Computed values

* MgCdSe2 (P-4m2, tetragonal), temperature: 300, grain: 20: r2SCAN+rVV10 c-axis lattice thermal conductivity at 300 K from the Boltzmann transport equation with r2SCAN 5.99 W/(m·K)
* BiCuTe2 (P3m1, trigonal), temperature: 300: r2SCAN+rVV10 c-axis lattice thermal conductivity at 300 K from the Boltzmann transport equation with r2SCAN 1.12 W/(m·K)